PBE gives ordered Ta$_{0.5}$Nb$_{0.5}$Si [#166] (using the TaMoSi$_{2}$ cell parameters) a calculated E$_{g}$ of 0.00 eV.
MACE-MPA-0 (machine-learned potential) gives a two-dimensional crystal of GaSe (gallium selenide) (biaxially strained in plane by +0.8%) a softest optical mode frequency at q = 0 (negative if unstable) of 55.85 cm^-1.
PBE+D3(BJ)-ATM predicts that ZrNbO$_{4}$ (zirconium niobium oxide) [#123] has a ΔE$_{f}$ of -2.86 eV per atom.
MACE-MPA-0 (machine-learned potential) gives IrCuAl$_{4}$ intermetallic [#123] a ΔE$_{f}$ of -0.37 eV per atom.